Calculated properties

- monoclinic Ga$_3$SiCPN$_2$ [Pm]: RPA@r2SCAN energy of mixing from Ga3SiCN3 and Ga3SiCP3 in the Pm structure 149.1 meV/atom